We ran r2SCAN+rVV10 on LaMgTe2 [Amm2] and found that its Drude plasma frequency is 0.71 eV, its Fermi velocity v_F (rms) is 2.28 ×10⁵ m/s, its ρ·λ is 244 ×10⁻¹⁶ Ω m², its lowest Drude plasma frequency is 0.27 eV, its maximum plasma frequency is 0.85 eV and its ρ_0λ along the best axis is 170 ×10⁻¹⁶ Ω m².
We ran DFT (r2SCAN) on VMn2Pd9 [P4/mmm] and found that its Drude plasma frequency is 3.71 eV, its Fermi velocity v_F (rms) is 3.23 ×10⁵ m/s, its ρ·λ is 14.1 ×10⁻¹⁶ Ω m², its lowest Drude plasma frequency is 3.19 eV, its maximum plasma frequency is 3.94 eV and its ρ_0λ along the best axis is 12.1 ×10⁻¹⁶ Ω m².
When tetragonal Y2Cu2Al [P4/mbm, No. 127] is calculated with DFT (r2SCAN), the Drude plasma frequency is 4.06 eV, the Fermi velocity v_F (rms) is 4.09 ×10⁵ m/s, the ρ·λ is 13.1 ×10⁻¹⁶ Ω m², the lowest Drude plasma frequency is 3.59 eV, the maximum plasma frequency is 4.86 eV and the ρ_0λ along the best axis is 9.32 ×10⁻¹⁶ Ω m².
We ran DFT (r2SCAN) on tetragonal Y3Ru2Sn [P4/mmm, No. 123] and found that its Drude plasma frequency is 4.76 eV, its Fermi velocity v_F (rms) is 6.98 ×10⁵ m/s, its ρ·λ is 15.8 ×10⁻¹⁶ Ω m², its lowest Drude plasma frequency is 4.33 eV, its maximum plasma frequency is 4.96 eV and its ρ_0λ along the best axis is 14.8 ×10⁻¹⁶ Ω m².
We ran DFT (r2SCAN) on orthorhombic TaNb2Sn [Ama2, No. 40] and found that its Drude plasma frequency is 3.39 eV, its Fermi velocity v_F (rms) is 2.59 ×10⁵ m/s, its ρ·λ is 12.0 ×10⁻¹⁶ Ω m², its lowest Drude plasma frequency is 3.26 eV, its maximum plasma frequency is 3.57 eV and its ρ_0λ along the best axis is 11.3 ×10⁻¹⁶ Ω m².
When hexagonal TiCu2Zn3 [P6_3/mmc, No. 194] is calculated with DFT (r2SCAN), the Drude plasma frequency is 4.34 eV, the Fermi velocity v_F (rms) is 4.78 ×10⁵ m/s, the ρ·λ is 14.1 ×10⁻¹⁶ Ω m², the lowest Drude plasma frequency is 4.08 eV, the maximum plasma frequency is 4.82 eV and the ρ_0λ along the best axis is 11.6 ×10⁻¹⁶ Ω m².
We ran DFT (r2SCAN) on La2CeN3 [C2/c] and found that its Drude plasma frequency is 1.78 eV, its Fermi velocity v_F (rms) is 1.94 ×10⁵ m/s, its ρ·λ is 39.3 ×10⁻¹⁶ Ω m², its lowest Drude plasma frequency is 1.45 eV, its maximum plasma frequency is 2.14 eV and its ρ_0λ along the best axis is 26.0 ×10⁻¹⁶ Ω m².
We ran DFT (r2SCAN) on tetragonal TbFe4Al9Si6 [P4_2/nmc, No. 137] and found that its Drude plasma frequency is 0.54 eV, its Fermi velocity v_F (rms) is 2.07 ×10⁵ m/s, its ρ·λ is 399 ×10⁻¹⁶ Ω m², its lowest Drude plasma frequency is 0.51 eV, its maximum plasma frequency is 0.59 eV and its ρ_0λ along the best axis is 311 ×10⁻¹⁶ Ω m².
When monoclinic Ca2GaSnN [P2_1/m, No. 11] is calculated with DFT (r2SCAN), the Drude plasma frequency is 1.16 eV, the Fermi velocity v_F (rms) is 3.40 ×10⁵ m/s, the ρ·λ is 152 ×10⁻¹⁶ Ω m², the lowest Drude plasma frequency is 0.56 eV, the maximum plasma frequency is 1.77 eV and the ρ_0λ along the best axis is 80.0 ×10⁻¹⁶ Ω m².
We ran DFT (r2SCAN) on orthorhombic Ir2ZrGe [Cmcm, No. 63] and found that its Drude plasma frequency is 3.21 eV, its Fermi velocity v_F (rms) is 3.19 ×10⁵ m/s, its ρ·λ is 17.2 ×10⁻¹⁶ Ω m², its lowest Drude plasma frequency is 2.48 eV, its maximum plasma frequency is 4.24 eV and its ρ_0λ along the best axis is 11.1 ×10⁻¹⁶ Ω m².
We ran DFT (r2SCAN) on La4MgIr [F-43m] and found that its Drude plasma frequency is 1.39 eV, its Fermi velocity v_F (rms) is 1.64 ×10⁵ m/s and its ρ·λ is 45.8 ×10⁻¹⁶ Ω m².
We ran DFT (r2SCAN) on monoclinic Zr2IrAl [P2_1/m, No. 11] and found that its Drude plasma frequency is 2.91 eV, its Fermi velocity v_F (rms) is 2.89 ×10⁵ m/s, its ρ·λ is 18.4 ×10⁻¹⁶ Ω m², its lowest Drude plasma frequency is 2.44 eV, its maximum plasma frequency is 3.37 eV and its ρ_0λ along the best axis is 14.2 ×10⁻¹⁶ Ω m².
When tetragonal AgAu14Bi [P4/mmm, No. 123] is calculated with DFT (r2SCAN), the Drude plasma frequency is 5.73 eV, the Fermi velocity v_F (rms) is 9.05 ×10⁵ m/s, the ρ·λ is 14.3 ×10⁻¹⁶ Ω m², the lowest Drude plasma frequency is 5.35 eV, the maximum plasma frequency is 5.91 eV and the ρ_0λ along the best axis is 13.7 ×10⁻¹⁶ Ω m².
We ran r2SCAN+rVV10 on monoclinic NaAg2PtBr8 [P2/m, No. 10] and found that its Drude plasma frequency is 1.33 eV, its Fermi velocity v_F (rms) is 2.29 ×10⁵ m/s, its ρ·λ is 68.2 ×10⁻¹⁶ Ω m², its lowest Drude plasma frequency is 0.47 eV, its maximum plasma frequency is 2.11 eV and its ρ_0λ along the best axis is 28.6 ×10⁻¹⁶ Ω m².
We ran DFT (r2SCAN) on orthorhombic CaY2Au3In3 [Amm2, No. 38] and found that its Drude plasma frequency is 3.76 eV, its Fermi velocity v_F (rms) is 5.15 ×10⁵ m/s, its ρ·λ is 19.6 ×10⁻¹⁶ Ω m², its lowest Drude plasma frequency is 2.69 eV, its maximum plasma frequency is 5.21 eV and its ρ_0λ along the best axis is 10.5 ×10⁻¹⁶ Ω m².
When orthorhombic CaNiSn2 [Cmcm, No. 63] is calculated with DFT (r2SCAN), the Drude plasma frequency is 4.40 eV, the Fermi velocity v_F (rms) is 6.95 ×10⁵ m/s, the ρ·λ is 18.5 ×10⁻¹⁶ Ω m², the lowest Drude plasma frequency is 4.31 eV, the maximum plasma frequency is 4.54 eV and the ρ_0λ along the best axis is 15.7 ×10⁻¹⁶ Ω m².
When tetragonal Hf4RhAu [P4/mmm, No. 123] is calculated with DFT (r2SCAN), the Drude plasma frequency is 3.94 eV, the Fermi velocity v_F (rms) is 4.84 ×10⁵ m/s, the ρ·λ is 15.9 ×10⁻¹⁶ Ω m², the lowest Drude plasma frequency is 2.61 eV, the maximum plasma frequency is 4.45 eV and the ρ_0λ along the best axis is 12.5 ×10⁻¹⁶ Ω m².
When Sc2NiB6 [Pbam] is calculated with DFT (r2SCAN), the Drude plasma frequency is 2.74 eV, the Fermi velocity v_F (rms) is 2.87 ×10⁵ m/s, the ρ·λ is 20.1 ×10⁻¹⁶ Ω m², the lowest Drude plasma frequency is 2.00 eV, the maximum plasma frequency is 3.68 eV and the ρ_0λ along the best axis is 11.9 ×10⁻¹⁶ Ω m².
We ran DFT (r2SCAN) on La2Ir2Ga [C2/c] and found that its Drude plasma frequency is 2.23 eV, its Fermi velocity v_F (rms) is 3.17 ×10⁵ m/s, its ρ·λ is 33.8 ×10⁻¹⁶ Ω m², its lowest Drude plasma frequency is 2.16 eV, its maximum plasma frequency is 2.31 eV and its ρ_0λ along the best axis is 31.1 ×10⁻¹⁶ Ω m².
When orthorhombic TiNiRuZn [Pmmm, No. 47] is calculated with DFT (r2SCAN), the Drude plasma frequency is 2.79 eV, the Fermi velocity v_F (rms) is 4.44 ×10⁵ m/s, the ρ·λ is 30.1 ×10⁻¹⁶ Ω m², the lowest Drude plasma frequency is 2.45 eV, the maximum plasma frequency is 3.34 eV and the ρ_0λ along the best axis is 22.1 ×10⁻¹⁶ Ω m².
We ran DFT (r2SCAN) on orthorhombic V12Ga3Ge [Pmmm, No. 47] and found that its Drude plasma frequency is 2.94 eV, its Fermi velocity v_F (rms) is 2.05 ×10⁵ m/s, its ρ·λ is 12.5 ×10⁻¹⁶ Ω m², its lowest Drude plasma frequency is 2.86 eV, its maximum plasma frequency is 3.01 eV and its ρ_0λ along the best axis is 11.9 ×10⁻¹⁶ Ω m².
When tetragonal Hf4GaSi [P4/mcc, No. 124] is calculated with DFT (r2SCAN), the Drude plasma frequency is 3.34 eV, the Fermi velocity v_F (rms) is 3.70 ×10⁵ m/s, the ρ·λ is 17.5 ×10⁻¹⁶ Ω m², the lowest Drude plasma frequency is 2.92 eV, the maximum plasma frequency is 4.04 eV and the ρ_0λ along the best axis is 11.4 ×10⁻¹⁶ Ω m².
When monoclinic K3LiU2S6 [C2/m, No. 12] is calculated with r2SCAN+rVV10, the Drude plasma frequency is 0.38 eV, the Fermi velocity v_F (rms) is 1.06 ×10⁵ m/s, the ρ·λ is 382 ×10⁻¹⁶ Ω m², the lowest Drude plasma frequency is 0.07 eV, the maximum plasma frequency is 0.53 eV and the ρ_0λ along the best axis is 205 ×10⁻¹⁶ Ω m².
We ran DFT (r2SCAN) on monoclinic LaCoIr [C2/m, No. 12] and found that its Drude plasma frequency is 2.13 eV, its Fermi velocity v_F (rms) is 2.57 ×10⁵ m/s, its ρ·λ is 30.3 ×10⁻¹⁶ Ω m², its lowest Drude plasma frequency is 1.88 eV, its maximum plasma frequency is 2.31 eV and its ρ_0λ along the best axis is 26.1 ×10⁻¹⁶ Ω m².
We ran DFT (r2SCAN) on monoclinic YAgAu3 [P2_1/m, No. 11] and found that its Drude plasma frequency is 4.57 eV, its Fermi velocity v_F (rms) is 7.03 ×10⁵ m/s, its ρ·λ is 17.4 ×10⁻¹⁶ Ω m², its lowest Drude plasma frequency is 4.20 eV, its maximum plasma frequency is 5.12 eV and its ρ_0λ along the best axis is 14.2 ×10⁻¹⁶ Ω m².
When BaZnGa [Imm2] is calculated with DFT (r2SCAN), the Drude plasma frequency is 2.55 eV, the Fermi velocity v_F (rms) is 3.93 ×10⁵ m/s, the ρ·λ is 35.2 ×10⁻¹⁶ Ω m², the lowest Drude plasma frequency is 2.27 eV, the maximum plasma frequency is 2.75 eV and the ρ_0λ along the best axis is 29.7 ×10⁻¹⁶ Ω m².
We ran DFT (r2SCAN) on orthorhombic TaWB [Cmcm, No. 63] and found that its Drude plasma frequency is 4.64 eV, its Fermi velocity v_F (rms) is 6.06 ×10⁵ m/s, its ρ·λ is 15.5 ×10⁻¹⁶ Ω m², its lowest Drude plasma frequency is 4.49 eV, its maximum plasma frequency is 4.76 eV and its ρ_0λ along the best axis is 14.6 ×10⁻¹⁶ Ω m².
When orthorhombic MgIn8Ga2 [Cmmm, No. 65] is calculated with DFT (r2SCAN), the Drude plasma frequency is 7.30 eV, the Fermi velocity v_F (rms) is 11.2 ×10⁵ m/s, the ρ·λ is 10.8 ×10⁻¹⁶ Ω m², the lowest Drude plasma frequency is 6.90 eV, the maximum plasma frequency is 7.94 eV and the ρ_0λ along the best axis is 9.39 ×10⁻¹⁶ Ω m².
We ran DFT (r2SCAN) on tetragonal Mo5CrGa2 [P-4m2, No. 115] and found that its Drude plasma frequency is 3.71 eV, its Fermi velocity v_F (rms) is 4.13 ×10⁵ m/s, its ρ·λ is 15.4 ×10⁻¹⁶ Ω m², its lowest Drude plasma frequency is 3.56 eV, its maximum plasma frequency is 3.78 eV and its ρ_0λ along the best axis is 14.6 ×10⁻¹⁶ Ω m².
We ran DFT (r2SCAN) on tetragonal ScCu2Si2 [I4/mmm, No. 139] and found that its Drude plasma frequency is 4.55 eV, its Fermi velocity v_F (rms) is 7.56 ×10⁵ m/s, its ρ·λ is 18.5 ×10⁻¹⁶ Ω m², its lowest Drude plasma frequency is 4.17 eV, its maximum plasma frequency is 4.72 eV and its ρ_0λ along the best axis is 18.4 ×10⁻¹⁶ Ω m².
When orthorhombic Nb3Mo5 [Imm2, No. 44] is calculated with DFT (r2SCAN), the Drude plasma frequency is 6.94 eV, the Fermi velocity v_F (rms) is 7.94 ×10⁵ m/s, the ρ·λ is 8.54 ×10⁻¹⁶ Ω m², the lowest Drude plasma frequency is 5.98 eV, the maximum plasma frequency is 7.39 eV and the ρ_0λ along the best axis is 7.46 ×10⁻¹⁶ Ω m².
We ran DFT (r2SCAN) on ZrPd4In3 [P4/mmm] and found that its Drude plasma frequency is 4.71 eV, its Fermi velocity v_F (rms) is 5.69 ×10⁵ m/s, its ρ·λ is 13.1 ×10⁻¹⁶ Ω m², its lowest Drude plasma frequency is 4.36 eV, its maximum plasma frequency is 4.87 eV and its ρ_0λ along the best axis is 12.8 ×10⁻¹⁶ Ω m².